Calculated properties

Cd₃HgTe₄ (Pm)
functional: MACE-MPA-0 (machine-learned potential)
ΔE_f: -0.42 eV atom⁻¹

CsCu₂Cl₃ (Cmcm)
functional: DFT (PBEsol)
ΔE_f: -1.00 eV atom⁻¹

CdSnS2 (R-3m)
functional: PET-OMat-S (machine-learned potential)
ΔE_f: -0.45 eV atom⁻¹

Ga₄AlAs₅ (Imm2)
functional: PBE+D3
remark: doubtful: it includes the strain energy of another functional's geometry
ΔE_f: -0.37 eV atom⁻¹